| crystal | space group | system | functional | remark | result |
|---|---|---|---|---|---|
| monoclinic S1 Se7 Ta1 W3 | Cm, #8 | neutral vacant selenium site (site 3 of 7), 24-atom cell | optB88-vdW | - | density of states within about 0.4 eV of the Fermi level 0.159 states/eV per atom |
| rhombohedral Co2 Cu3 Pt2 | R3m, #160 | - | GAM | - | density of states within about 0.4 eV of the Fermi level 0.925 states/eV per atom; spin polarisation near the Fermi level -62.15 %; largest spin moment on one atom 2.003 μB |
| tetragonal Au9 Cu1 In2 | P4/mmm, #123 | - | DFT-r2SCAN | - | density of states within about 0.4 eV of the Fermi level 0.305 states/eV per atom |
| InAlPSb | P3m1 | neutral Al-on-Sb antisite, 36-atom cell | LAK | - | density of states within about 0.4 eV of the Fermi level 0.115 states/eV per atom |
| rhombohedral Pd5 Sn1 | R32, #155 | neutral hydrogen interstitial, 24-atom cell | DFT-r2SCAN | - | density of states within about 0.4 eV of the Fermi level 0.608 states/eV per atom |
| orthorhombic Mo3 Re1 S6 Se2 | Pmm2, #25 | neutral vacant sulfur site (next to 2 Mo and 1 Re), 24-atom cell | r2SCAN+D3(BJ) | - | density of states within about 0.4 eV of the Fermi level 0.170 states/eV per atom |
| PtIn5 | I4/mcm | - | HSE12s | doubtful | density of states within about 0.4 eV of the Fermi level 0.204 states/eV per atom |
| HfNb2VN4 | P3m1 | neutral N interstitial, 32-atom cell | DFT (LDA) | - | density of states within about 0.4 eV of the Fermi level 0.336 states/eV per atom |